First-principles data

DFT (r2SCAN) predicts that nitrogen atom occupying an interstitial hole at the Σ3 (112)[1-10] symmetric tilt CSL boundary in CsCl-structure NiAl (most stable site, one solute atom per 0.80 nm²) has a nearest Ni neighbor distance of the N solute of 1.89 angstrom, a nearest Al neighbor distance of the N solute of 1.90 angstrom, a q_Bader of the N solute of -2.33 e and a Voronoi polyhedral volume of the N solute atom of 7.4 Å^3.